Formula; Space group; Case; Method; Remark; Result
Ba3HfF10; Pmmm; constrained to the Pb3HfF10 lattice; DFT (PBE); -; "mean distance to the nearest neighbour 2.343 Å; mean distance from the Ba site to its first shell of neighbours 2.752 Å"
ordered In0.5Ga0.5Se0.5Te0.5; Ima2; (001) plane strained biaxially by -3.6%, remaining dimensions unchanged; r2SCAN meta-GGA; -; "mean distance to the nearest neighbour 2.789 Å; shortest distance from Te to its first shell of neighbours 2.804 Å; longest distance from Te to its first shell of neighbours 2.804 Å"
Al3As2Sb; I-4m2; constrained to the Ga3As2Sb lattice; DFT (PBE); -; "mean distance to the nearest neighbour 2.542 Å; mean distance from the Al site to its 4 nearest neighbours 2.565 Å"
CuTe; -; sheet, +0.5% biaxial strain in its plane; DFT (PBEsol); -; "mean distance to the nearest neighbour 2.578 Å; height between the outermost atoms 3.796 Å; shortest distance from Cu to its first shell of neighbours 2.578 Å; longest distance from Cu to its first shell of neighbours 2.685 Å"
CdZn5O6; Cm; constrained to the MgZn5O6 lattice; DFT (PBE); -; "mean distance to the nearest neighbour 1.981 Å; mean distance from the Cd site to its 4 nearest neighbours 2.159 Å"
ordered InAl0.5Ga0.5MgO4; Pm; uniaxially strained by +3% along [001], zero transverse strain; DFT (PBE); -; "mean distance to the nearest neighbour 2.001 Å; shortest distance from In to its first shell of neighbours 2.220 Å; longest distance from In to its first shell of neighbours 2.267 Å"
PtNiSi2; Pmn21; uniaxially strained by +3% along [010], zero transverse strain; DFT (PBE); -; "mean distance to the nearest neighbour 2.382 Å; shortest distance from Ni to its first shell of neighbours 2.380 Å; longest distance from Ni to its first shell of neighbours 2.897 Å"
MgZn5Se3Te3; P3m1; constrained to the CdZn5Se3Te3 lattice; DFT (PBEsol); -; "mean distance to the nearest neighbour 2.519 Å; mean distance from the Mg site to its 4 nearest neighbours 2.720 Å"
BiNbO2; R-3m; constrained to the ScNbO2 lattice; DFT (PBEsol); -; "mean distance to the nearest neighbour 2.117 Å; mean distance from the Bi site to its 6 nearest neighbours 2.431 Å"
PbMg2N2; P-3m1; constrained to the CaMg2N2 lattice; DFT (PBE); -; "mean distance to the nearest neighbour 2.220 Å; mean distance from the Pb site to its 6 nearest neighbours 2.724 Å"
InH2F; P4/mmm; +1.5% uniaxial strain along [001], other dimensions held; r2SCAN meta-GGA; -; "mean distance to the nearest neighbour 1.952 Å; shortest distance from H to its first shell of neighbours 1.877 Å; longest distance from H to its first shell of neighbours 1.877 Å"
CuGaSeTe; -; free-standing 2D crystal; DFT (PBEsol); -; "mean distance to the nearest neighbour 2.417 Å; height between the outermost atoms 4.049 Å; lattice constant a 3.962 Å; mean distance from the Cu site to its 4 nearest neighbours 2.330 Å"
WZrSe4; -; free-standing 2D crystal; DFT (PBE); -; "mean distance to the nearest neighbour 2.592 Å; height between the outermost atoms 3.498 Å; lattice constant a 3.471 Å; lattice constant b 6.115 Å; mean distance from the Zr site to its 6 nearest neighbours 2.690 Å"
Ge2N2O; Cmc21; constrained to the Ti2N2O lattice; DFT (PBEsol); -; "mean distance to the nearest neighbour 1.846 Å; mean distance from the Ge site to its 4 nearest neighbours 1.877 Å"
Co3Al; P-3m1; uniaxially strained by -3% along [11-20], zero transverse strain; DFT (PBE); -; "mean distance to the nearest neighbour 2.459 Å; shortest distance from Al to its first shell of neighbours 2.489 Å; longest distance from Al to its first shell of neighbours 2.573 Å"
Pb2CuO2Cl2; I4/mmm; constrained to the Ca2CuO2Cl2 lattice; rev-vdW-DF2; -; "mean distance to the nearest neighbour 2.354 Å; mean distance from the Pb site to its 4 nearest neighbours 2.561 Å"
FeCoNi2; Pmm2; (001) plane strained biaxially by -3%, remaining dimensions unchanged; DFT (PBEsol); -; "mean distance to the nearest neighbour 2.391 Å; shortest distance from Co to its first shell of neighbours 2.391 Å; longest distance from Co to its first shell of neighbours 2.433 Å"
rock salt yttrium monoselenide; -; (001) plane strained biaxially by -3%, remaining dimensions unchanged; DFT (PBEsol); -; "mean distance to the nearest neighbour 2.757 Å; shortest distance from Y to its first shell of neighbours 2.757 Å; longest distance from Y to its first shell of neighbours 2.842 Å"
Pb2SnS2Te; Immm; (001) plane strained biaxially by -4.5%, remaining dimensions unchanged; DFT (PBEsol); -; "mean distance to the nearest neighbour 2.852 Å; shortest distance from Sn to its first shell of neighbours 2.808 Å; longest distance from Sn to its first shell of neighbours 2.888 Å"
SnSb2Te4; -; free-standing 2D crystal, +6% in-plane uniaxial strain perpendicular to the shortest lattice vector; DFT (PBEsol); -; "mean distance to the nearest neighbour 3.046 Å; height between the outermost atoms 10.76 Å; shortest distance from Te to its first shell of neighbours 2.983 Å; longest distance from Te to its first shell of neighbours 3.185 Å; transverse strain in the plane -1.233 %"
HfZr2CrN4; C2/m; constrained to the HfZr2TiN4 lattice; r2SCAN meta-GGA; -; "mean distance to the nearest neighbour 2.196 Å; mean distance from the Cr site to its 6 nearest neighbours 2.171 Å"
CaPbF4; R-3m; (0001) plane strained biaxially by +2%, remaining dimensions unchanged; DFT (PBEsol); -; "mean distance to the nearest neighbour 2.415 Å; shortest distance from Ca to its first shell of neighbours 2.339 Å; longest distance from Ca to its first shell of neighbours 2.466 Å"
Ag2CO3; C2/m; on the lattice of Na2CO3; DFT (PBEsol); -; "mean distance to the nearest neighbour 1.651 Å; mean distance from the Ag site to its first shell of neighbours 2.724 Å"
TaMoCo2; Cmmm; under +1.2% shear between [001] and [100]; DFT (PBEsol); -; "mean distance to the nearest neighbour 2.616 Å; shortest distance from Ta to its first shell of neighbours 2.616 Å; longest distance from Ta to its first shell of neighbours 2.693 Å"
PbFe2TiO6; R3; constrained to the PbFe2SnO6 lattice; DFT (PBE); -; "mean distance to the nearest neighbour 2.009 Å; mean distance from the Ti site to its 6 nearest neighbours 2.023 Å"
ordered Ti1.5Hf1.5AlC2; P-3m1; constrained to the Ti3Nb3Al2C4 lattice; DFT (PBEsol); -; "mean distance to the nearest neighbour 2.240 Å; mean distance from the Hf site to its first shell of neighbours 2.216 Å"
LuMn4Al8; I4/mmm; under +2.4% shear between [110] and [001]; DFT (PBEsol); -; "mean distance to the nearest neighbour 2.537 Å; shortest distance from Lu to its first shell of neighbours 2.949 Å; longest distance from Lu to its first shell of neighbours 3.326 Å"
Nb3VC2N2; Cm; uniaxially strained by +2% along [001], zero transverse strain; DFT (PBEsol); -; "mean distance to the nearest neighbour 2.163 Å; shortest distance from C to its first shell of neighbours 2.166 Å; longest distance from C to its first shell of neighbours 2.365 Å"
CuGaBr4; C2/m; +1% uniaxial strain along [010], other dimensions held; PBE+D3(BJ); -; "mean distance to the nearest neighbour 2.555 Å; shortest distance from Cu to its first shell of neighbours 2.623 Å; longest distance from Cu to its first shell of neighbours 2.658 Å"
manganese iodide; -; free-standing 2D crystal; DFT (PBEsol); not the ground state; "mean distance to the nearest neighbour 2.860 Å; height between the outermost atoms 3.279 Å; lattice constant a 4.060 Å; mean distance from the Mn site to its 6 nearest neighbours 2.860 Å"
ordered Ba0.5Sr0.5HfO3; P4/mmm; uniaxially strained by +1% along [001], zero transverse strain; r2SCAN meta-GGA; -; "mean distance to the nearest neighbour 2.238 Å; shortest distance from Hf to its first shell of neighbours 2.058 Å; longest distance from Hf to its first shell of neighbours 2.117 Å"
VSn2S6; P-3m1; (0001) plane strained biaxially by +2%, remaining dimensions unchanged; PBE+D3(BJ); -; "mean distance to the nearest neighbour 2.528 Å; shortest distance from S to its first shell of neighbours 2.441 Å; longest distance from S to its first shell of neighbours 2.573 Å"